First-principles data

Formula, Functional, Remark, Base-10 logarithm of the forward reaction rate constant in s⁻¹ at 200 °C, Base-10 logarithm of the forward reaction rate constant in s⁻¹ at 300 °C, Base-10 logarithm of the forward reaction rate constant in s⁻¹ at 400 °C, Base-10 logarithm of the reverse reaction rate constant in s⁻¹ at 300 °C
reaction of adsorbed Ti(NH2)Br2 to give adsorbed Ti(HBr)(NH)Br on a slab of TiN(100) terminated by N/Ti, harmonic transition-state theory on r²SCAN+rVV10//rev-vdW-DF2, "the same calculation in rev-vdW-DF2 missed its lab check on barriers; probably too high; only an estimate, as no saddle converged", -15.5, -10.2, -6.4, 10.0